[harmonic transition-state theory on r2SCAN+rVV10//rev-vdW-DF2] the reaction CH3OH* → CH3* + OH* on Mo(321) precovered with 1.8 acac per nm², 1.67 nm² cell, acac: acetylacetonate (remark: the same calculation in rev-vdW-DF2 missed its lab check on clean surfaces' barriers; the layer has a lower arrangement that the search missed; the program warned about an electronic state; any barrier to entering the layer is left out): log10 of the reaction probability per collision from the gas (300 °C, if the layer doesn't block it) = 0.0
[harmonic transition-state theory on optB88-vdW//rev-vdW-DF2] CH3CH2OH* decomposition to CH3CH2O* + H* over Ir(111) in the presence of coadsorbed ethylcyclopentadienyl (EtCp) at 1.9 nm⁻², 1.61 nm² cell (remark: the same calculation in rev-vdW-DF2 missed its lab check on clean surfaces' barriers; any barrier to entering the layer is left out): log10 of the reaction probability per collision from the gas (300 °C, if the layer doesn't block it) = -2.7
[harmonic transition-state theory on r2SCAN+rVV10//rev-vdW-DF2] decomposition of adsorbed Ru(CO)5 to adsorbed Ru(CO)4 and CO over the ruthenium (0001) surface with 7.5 preadsorbed CO per square nanometer, 1.59 nm² cell (remark: the same calculation in rev-vdW-DF2 missed its lab check on clean surfaces' barriers; the saddle has no imaginary mode on a rigid slab; may be too fast, as any rise to the separated fragments isn't counted): log10 of the reaction probability per collision from the gas (300 °C, if the layer doesn't block it) = 0.0
[harmonic transition-state theory on optB88-vdW//rev-vdW-DF2] formation of RhCl(PF3)* and PF3* from RhCl(PF3)2* on rhodium (211) precovered with NH at an areal density of 7.9 × 10¹⁴ cm⁻², 1.78 nm² cell (remark: the same calculation in rev-vdW-DF2 missed its lab check on clean surfaces' barriers; the saddle has no imaginary mode on a rigid slab; may be too fast, as any rise to the separated fragments isn't counted): log10 of the reaction probability per collision from the gas (300 °C, if the layer doesn't block it) = 0.0